First-principles data

Crystal, Symmetry, Functional, Remark, Calculated band gap [eV], experimental value
PaHg₂Br₅, #139, HSE, -, 0.0, -
Bi6FeNb3O18, P1, HSE, -, 3.6, -
NdKGeS₄, #4, HSE, 4f levels left out, 3.3, -
Co₂FeHf, #166, r²SCAN, -, 0.0, -
CaIr2Ga5, Immm, r²SCAN, -, 0.0, -
Al₂Zr₃, #127, r²SCAN, -, 0.0, "Al2Zr3 (P42/mnm): band gap = 0 eV (metallic, no gap)"
Ag₃NaBr₄, #121, HSE, -, 3.0, -
AgNa₄Br₅, #71, HSE, -, 3.8, -
Sc₂Cu₂Ge₄O₁₃, #11, HSE, -, 4.4, -
PdFe₄V, #216, r²SCAN, -, 0.0, -
VScO₂Cl₂, #25, r2SCAN+U+rVV10, -, 1.3, -
SrO₂Br₂, #12, HSE, -, 4.7, -
tetragonal CrRbF₃ perovskite, -, HSE, -, 4.0, -
langbeinite-type Mn₂Be₃K₂F₁₂, -, HSE, -, 5.8, -
Ti₇Mg₂O₁₅, #11, HSE, -, 0.1, -
Au₅Y₂F₂₁, #13, r²SCAN, -, 2.5, -
AlCrSe3, Pnma, r²SCAN, -, 1.5, -
CoPr₃Ge₂, #62, HSE, 4f levels left out, 0.0, -
PdRh2Te6, P-31m, HSE, -, 0.0, -
Re₂CdBa₃O₉, #164, HSE, -, 1.2, -
Cu₂₃Lu₆, #225, r²SCAN, -, 0.0, -
ZrAl₂Na₂S₆, #12, HSE, -, 2.4, -
Ba5Os3O15Cl, P63cm, HSE, -, 2.3, -
Mg₃LaRb₂F₁₂, #166, r²SCAN, -, 0.0, -